formula; space group; case; method; remark; result
baddeleyite (ZrO2); -; Mg_Zr-C_O, charge -2, on the O site with 3 Zr at 2.05 to 2.16 Å, atom: O with 2 Zr at 2.01 to 2.14 Å and 1 Mg at 2.06 Å, 2.1 Å from the defect; PBEsol ΔSCF on r2SCAN geometries; such values missed their lab check; "O 1s core-level shift relative to the same site in the perfect crystal -0.73 eV; O 1s binding energy minus its site-averaged value in the defect-free lattice -0.96 eV"
amorphous Ga-Zn-O with Ga:Zn = 1:2; -; "O atom (bonded to 1 Ga and 2 Zn; 2.75 Å from the defect) at interstitial H (charge -1; as H on metal; nearest metals Ga at 1.7 Å, Zn at 1.7 Å, Ga at 2.6 Å, Zn at 2.9 Å and Zn at 3.3 Å)"; HSE06 on r2SCAN geometries; "such values missed their lab check; a learned potential made the glass; usually not the lowest form at this charge"; C_Q(¹⁷O) 6.15 MHz
solid In2(C7H10F6NO2)2(Me)4 (C7H10F6NO2 has SMILES COCCNCC([O-])(C(F)(F)F)C(F)(F)F); -; molecular solid, P21/c, 2 f.u. per primitive cell; rev-vdW-DF2; "this method missed its lab check on differences between like compounds; melting and decomposition are ignored; this method overstates metal-organics' vapor pressures, on average over tenfold; this functional's sublimation energies depend on the pseudopotentials"; log₁₀(P_sat/Pa) at 100 °C -0.1
hexagonal La2O3; P-3m1, #164; O_i-Y_La, q = -2, 4-fold coordinated O site, host O–La bond lengths 2.37–2.45 Å; r2SCAN; such values missed their lab check; "O 1s BE shift vs. defect-free bulk in the initial-state approximation (single atom 4.4 Å from the defect centre, higher-valued of 2 environments at this distance) -0.12 eV; initial-state O 1s core-level binding energy shift relative to the pristine crystal for an atom 5.0 Å from the defect center -0.13 eV; initial-state O 1s core-level binding energy shift relative to the pristine crystal for an atom 5.1 Å from the defect center -0.13 eV; initial-state O 1s core-level binding energy shift relative to the pristine crystal for an atom 6.2 Å from the defect center -0.16 eV"